At the PBEsol+SOC level, tetragonal SrFe2P2 (I4/mmm) shows a D(E) averaged from about 0.2 eV below to about 0.2 eV above E_F of 0.469 states/eV per atom.